DFT results

r²SCAN predicts that Pd at the coincidence interface of Cu(111) with N-terminated wurtzite AlN(000-1) (most stable site, one solute atom per 0.72 nm², matched at 13:9 surface cells, rotated by 13.9°, AlN strained by -2.2% and -2.2%) (remark: an idealized interface, with no sites tried inside the AlN) has a shortest Pd–Cu interatomic distance involving the solute of 2.54 Å, a Bader charge of the Pd solute of -0.46 e, a Hirshfeld spin moment of the Pd solute of 0.00 μ_B and a Voronoi cell volume of the Pd solute of 11.9 Å^3.